Task: estimate the r²SCAN+rVV10 result for tetragonal Li₆Cd₅SnSb₄ [I4̄].
Answer: formation energy -0.37 eV/atom

Task: estimate the r2SCAN meta-GGA result for tetragonal Ti₅Ge₂Si [I4/mcm].
Answer: formation energy -0.76 eV/atom

Task: estimate the r2SCAN meta-GGA result for trigonal yttrium titanium tantalum oxide [P312].
Answer: formation energy -3.45 eV/atom

Task: estimate the HSE06 hybrid DFT result for tetragonal Pb₄HfTi₃O₁₂ [I4mm].
Answer: formation energy -2.41 eV/atom